Computed values

Crystal & Space group & System & Method & Remark & Result \\
\hline
AlCu & P-6m2 & (11-20) surface, 7.0 Å film & DFT (LDA) & - & D(E) averaged from about 0.2 eV below to about 0.2 eV above E_F 0.286 states/eV per atom \\
CoNi2Cu & Pmm2, orthorhombic & - & DFT-PBEsol & - & D(E) averaged from about 0.2 eV below to about 0.2 eV above E_F 1.141 states/eV per atom; average Fermi velocity 2.443 10⁵ m/s; spin polarization P close to the Fermi level -69.47 %; modulus of rigidity (Hill average) 91.33 GPa; VRH-averaged elastic modulus E 239.5 GPa; highest spin moment of any atom 1.671 μB \\
MnFePdNi & Ama2, orthorhombic & - & DFT-PBE & - & D(E) averaged from about 0.2 eV below to about 0.2 eV above E_F 1.002 states/eV per atom; spin polarization P close to the Fermi level -64.80 %; highest spin moment of any atom 3.516 μB \\
WMoGeSi3(110) surface & P4mm, tetragonal & thickness t = 9.2 Å & PW91 & - & D(E) averaged from about 0.2 eV below to about 0.2 eV above E_F 0.505 states/eV per atom \\
Mg2Zn & C2/c & (001) surface, 7.5 Å film & DFT-PBE & - & D(E) averaged from about 0.2 eV below to about 0.2 eV above E_F 0.449 states/eV per atom \\
TiGeSi & C2/c & (001) surface, 8.7 Å film & DFT-PBE & - & D(E) averaged from about 0.2 eV below to about 0.2 eV above E_F 0.778 states/eV per atom \\
WN & P63mc & (11-20) surface, 5.8 Å film & DFT-PBEsol & doubtful & D(E) averaged from about 0.2 eV below to about 0.2 eV above E_F 0.167 states/eV per atom \\
2H-vanadium disulfide & - & two-dimensional crystal, number of layers: 4 & rev-vdW-DF2 & - & D(E) averaged from about 0.2 eV below to about 0.2 eV above E_F 0.511 states/eV per atom; spin polarization P close to the Fermi level -23.91 %; highest spin moment of any atom 0.748 μB \\
HfTiMo2C4(010) surface & C2/m, monoclinic & thickness t = 7.8 Å & DFT-PBE & - & D(E) averaged from about 0.2 eV below to about 0.2 eV above E_F 0.583 states/eV per atom \\
tantalum (Ta) & Im-3m, cubic & - & DFT (LDA) & - & D(E) averaged from about 0.2 eV below to about 0.2 eV above E_F 1.315 states/eV per atom; average Fermi velocity 6.162 10⁵ m/s \\
FeMoSi2(001) surface & P2_1, monoclinic & thickness t = 9.4 Å & DFT-PBE & - & D(E) averaged from about 0.2 eV below to about 0.2 eV above E_F 0.886 states/eV per atom; spin polarization P close to the Fermi level -18.41 %; highest spin moment of any atom 1.558 μB \\
KCoMnAs2 & I-4m2, tetragonal & - & PW91 & doubtful & D(E) averaged from about 0.2 eV below to about 0.2 eV above E_F 0.324 states/eV per atom; spin polarization P close to the Fermi level -20.09 %; highest spin moment of any atom 2.345 μB \\
RuNi3 & Pmmn, orthorhombic & - & optB88-vdW & - & D(E) averaged from about 0.2 eV below to about 0.2 eV above E_F 1.814 states/eV per atom \\
In3AsSb2 & P3m1, trigonal & - & DFT-PBEsol & doubtful & D(E) averaged from about 0.2 eV below to about 0.2 eV above E_F 0.041 states/eV per atom \\
SnGe & P6_3/mmc, hexagonal & - & DFT-PBE & - & D(E) averaged from about 0.2 eV below to about 0.2 eV above E_F 0.501 states/eV per atom; average Fermi velocity 11.16 10⁵ m/s \\
Nb4TiN5 & I4/mmm & - & DFT-r2SCAN & - & D(E) averaged from about 0.2 eV below to about 0.2 eV above E_F 0.431 states/eV per atom \\